First-principles data

compound & system & method & remark & result \\
\hline
amorphous Si3N4 with 4.3 NH2 and 4.3 NH per nm² & (cyclopentadienyl)tris(dimethylamido)hafnium adsorbed on a full inhibitor layer of hexafluoroacetylacetone (enol) (bound by Hhfac + NH2* → C5HO2F6* + NH3; 1.7 per nm²), less one molecule per cell,, 1.16 nm² cell & transition-state theory on optB88-vdW//r2SCAN+rVV10 & not checked against measurements; one patch of a glass that a learned potential made; the slab has a lower form; with estimated vibrations & Arrhenius activation energy for molecular desorption (250 °C) 1.29 eV; log10 of the rate coefficient for molecular desorption in s⁻¹ at 150 °C 3.8; log10 of the rate coefficient for molecular desorption in s⁻¹ at 250 °C 6.7; log10 of the rate coefficient for molecular desorption in s⁻¹ at 350 °C 8.7 \\
dried amorphous SiO2, with strained, exposed Si and 1.4 free OH per nm² & tricarbonyl(trimethylenemethane)ruthenium adsorbed on a full inhibitor layer of aniline (bound by aniline → C6H6N* + H*; 1.4 per nm²), 1.45 nm² cell & transition-state theory on r2SCAN+rVV10 & not checked against measurements; one patch of a glass that a learned potential made; the slab has a lower form; with estimated vibrations & Arrhenius activation energy for molecular desorption (250 °C) 0.56 eV; log10 A (s⁻¹), molecular desorption, 250 °C 17.6; log10 of the rate coefficient for molecular desorption in s⁻¹ at 150 °C 10.8; log10 of the rate coefficient for molecular desorption in s⁻¹ at 250 °C 12.2; log10 of the rate coefficient for molecular desorption in s⁻¹ at 350 °C 13.0 \\